Simulation summary

gas-phase reaction Si(iBu)(NMe2)3 → Si(NMe2)3 + iBu by a collision-limit estimate on r2SCAN-D4//PBE0-D3(BJ) (remark: not checked against measurements) -> common logarithm of an upper bound on the high-pressure-limit rate constant in s⁻¹ at 200 °C -15.0, common logarithm of an upper bound on the high-pressure-limit rate constant in s⁻¹ at 300 °C -8.6, common logarithm of an upper bound on the high-pressure-limit rate constant in s⁻¹ at 400 °C -4.1
the gas-phase reaction Co(thd)2 → Co(thd) + thd, thd: 2,2,6,6-tetramethyl-3,5-heptanedionato by a collision-limit estimate on PBE0-D3(BJ) (remark: not checked against measurements) -> common logarithm of an upper bound on the high-pressure-limit rate constant in s⁻¹ at 200 °C -28.5, common logarithm of an upper bound on the high-pressure-limit rate constant in s⁻¹ at 300 °C -19.7, common logarithm of an upper bound on the high-pressure-limit rate constant in s⁻¹ at 400 °C -13.5
gas-phase reaction Ga(allyl)Cl2 → GaCl2 + allyl by a collision-limit estimate on ωB97M-V//PBE0-D3(BJ) (remark: not checked against measurements) -> common logarithm of an upper bound on the high-pressure-limit rate constant in s⁻¹ at 200 °C -8.4, common logarithm of an upper bound on the high-pressure-limit rate constant in s⁻¹ at 300 °C -3.7, common logarithm of an upper bound on the high-pressure-limit rate constant in s⁻¹ at 400 °C -0.4
gas-phase reaction GeF(OH)3 → Ge(OH)3 + F by a collision-limit estimate on ωB97M(2)//PBE0-D3(BJ) (remark: not checked against measurements) -> common logarithm of an upper bound on the high-pressure-limit rate constant in s⁻¹ at 200 °C -42.2, common logarithm of an upper bound on the high-pressure-limit rate constant in s⁻¹ at 300 °C -31.8, common logarithm of an upper bound on the high-pressure-limit rate constant in s⁻¹ at 400 °C -24.6
gas-phase reaction BH2I → BH2 + I by a collision-limit estimate on PBE0-D3(BJ) (remark: not checked against measurements) -> common logarithm of an upper bound on the high-pressure-limit rate constant in s⁻¹ at 200 °C -23.3, common logarithm of an upper bound on the high-pressure-limit rate constant in s⁻¹ at 300 °C -16.4, common logarithm of an upper bound on the high-pressure-limit rate constant in s⁻¹ at 400 °C -11.5
the gas-phase reaction HfCl3(OEt) → HfCl3 + OEt by a collision-limit estimate on PBE0-D3(BJ) (remark: not checked against measurements) -> common logarithm of an upper bound on the high-pressure-limit rate constant in s⁻¹ at 200 °C -35.3, common logarithm of an upper bound on the high-pressure-limit rate constant in s⁻¹ at 300 °C -25.8, common logarithm of an upper bound on the high-pressure-limit rate constant in s⁻¹ at 400 °C -19.1
gas-phase reaction MnCp(CO)2(PEt3) → MnCp(CO)2 + PEt3 by a collision-limit estimate on ωB97M-V//PBE0-D3(BJ) (remark: not checked against measurements; unsure, as CCSD(T) disagrees; a ground state's spin is unsure) -> common logarithm of an upper bound on the high-pressure-limit rate constant in s⁻¹ at 200 °C 0.0, common logarithm of an upper bound on the high-pressure-limit rate constant in s⁻¹ at 300 °C 3.8, common logarithm of an upper bound on the high-pressure-limit rate constant in s⁻¹ at 400 °C 6.5
gas-phase reaction GeCl2(thf) → GeCl2 + THF, thf: tetrahydrofuran by a collision-limit estimate on CCSD(T)//PBE0-D3(BJ) (remark: not checked against measurements) -> common logarithm of an upper bound on the high-pressure-limit rate constant in s⁻¹ at 200 °C 10.0, common logarithm of an upper bound on the high-pressure-limit rate constant in s⁻¹ at 300 °C 11.4, common logarithm of an upper bound on the high-pressure-limit rate constant in s⁻¹ at 400 °C 12.4